* MgBeGe2AsP3 (P1): DFT (PBEsol) average distance from As to its 4 nearest neighbors 2.421 Å
* InAl7N5As3 (Pm): DFT (r2SCAN) average distance from As to its 4 nearest neighbors 2.348 Å
* In<sub>5</sub>N<sub>2</sub>PSbAs (Cm): DFT (r2SCAN) average distance from As to its 4 nearest neighbors 2.607 Å, average distance from Sb to its 4 nearest neighbors 2.774 Å
* BaZrAsPO<sub>8</sub> (Cm): hybrid DFT (HSE06) average distance from As to its 4 nearest neighbors 1.676 Å, average distance from P to its 4 nearest neighbors 1.536 Å
* Sc<sub>2</sub>AsPS<sub>8</sub> (P1): r²SCAN+D3(BJ) average distance from As to its 4 nearest neighbors 2.165 Å
* Ga3AsN2 (Cmc21): DFT (r2SCAN) average distance from As to its 4 nearest neighbors 2.406 Å
* InGaAlSb<sub>2</sub>As (Cc): hybrid DFT (HSE06) average distance from As to its 4 nearest neighbors 2.535 Å, average distance from Sb to its 4 nearest neighbors 2.715 Å
* ordered Mg<sub>0.5</sub>Cd<sub>0.5</sub>SiSbAs (C2): hybrid DFT (HSE06) average distance from As to its 4 nearest neighbors 2.535 Å, average distance from Sb to its 4 nearest neighbors 2.671 Å